A neutral Cr antisite on the Co site in tetragonal Cr2Co [I4/mmm] (27 atoms/cell) was studied in r2SCAN meta-GGA, where its average displacement of first-nearest-neighbor atoms away from the defect site equals 0.024 Å and its maximum atomic displacement in the host lattice equals 0.044 Å.

A (001)-oriented film of In2HfO5 (around 11 Å in thickness, indices relative to the ordered structure's axes, outermost In exchanged for Sc) was studied in DFT (PBEsol), where its average nearest-neighbour interatomic distance equals 2.011 Å, its z_max − z_min of the atomic positions equals 8.790 Å and its distance from a substituted site to the nearest host atom in the film equals 1.877 Å.

Within rev-vdW-DF2, the (010) surface of monoclinic Pd6AuSb2 [C2/m] (4.1-Å-thick slab) is found to have a calculated E_gap of 0.00 eV.

trigonal Zn6Se5Te [P31m] was studied in HSE06 hybrid DFT, where its cell length a equals 7.060 Å, its c-axis lattice parameter equals 6.688 Å, its ρ_calc equals 5.261 g/cm^3, its average nearest-neighbour interatomic distance equals 2.483 Å and its shortest interatomic distance d_min equals 2.458 Å.

Within r2SCAN meta-GGA, orthorhombic Ag3In [Pmmn] is found to have a cell length a of 4.770 Å, a lattice parameter b of 5.970 Å, a c-axis lattice parameter of 5.166 Å, a ρ_calc of 9.896 g/cm^3, an average nearest-neighbour interatomic distance of 2.936 Å and a shortest interatomic distance d_min of 2.930 Å.

A neutral Hg antisite on the Ca site in hexagonal CaHg2 [P6/mmm] (Hg-rich environment, 36 atoms per supercell) was studied in SevenNet-0 (machine-learned potential), where its formation enthalpy equals -0.10 eV.

Within mBEEF, trigonal In3Al5N7P [P3m1] is found to have a DOS within ~0.4 eV of EF of 0.125 states/eV per atom.

The (100) surface of tetragonal BaPt2Zn4 [P42/mnm] (3.9-Å-thick slab) was studied in r2SCAN meta-GGA, where its DOS within ~0.2 eV of EF equals 0.237 states/eV per atom.

Within r²SCAN0, a neutral Ru interstitial in Ba2RuN2 [I4/mmm] (25-atom cell) (remark: doubtful: the moment doesn't fit the electron count, so bands are partly filled on this k-mesh) is found to have a calculated highest occupied to lowest unoccupied eigenvalue gap of 0.000 eV, a total spin magnetic moment of the cell of 3.5 μ_B and a maximum site-projected spin moment of 0.839 μ_B.

A neutral Au antisite on the Bi site in rhombohedral Pd3AuBi2Sb6 [R-3] (48 atoms/cell) was studied in SCAN, where its DOS within ~0.4 eV of EF equals 0.391 states/eV per atom.

A Sb dopant on a Te site in orthorhombic Cd7S3Se2Te2 [Imm2] (1 of 4 replaced) was studied in r²SCAN+D3(BJ)-ATM (remark: doubtful), where its total spin magnetic moment of the cell equals 0.111 μ_B and its maximum site-projected spin moment equals 0.031 μ_B.

Within r2SCAN meta-GGA, a neutral Sc vacancy (site 4 of 4) in Sc7GaN8 [C2/m] (32-atom cell) is found to have an average displacement of first-nearest-neighbor atoms away from the defect site of 0.151 Å and a maximum atomic displacement in the host lattice of 0.173 Å.